Calculated properties

1. orthorhombic Ti₃NiPd₂Ge₃ (Amm2, #38): PBEsol bulk modulus 171 GPa
2. Ga4Al4P3As5 (Cm): r²SCAN formation energy -0.6 eV per atom
3. trigonal Sn₂S₃Te (P3̄m1, #164): DD-r2SCANH computed smallest direct gap 1.403 eV
4. Mg6NPAs2 (Fm-3m): HSE06 volume 18 Å³ per atom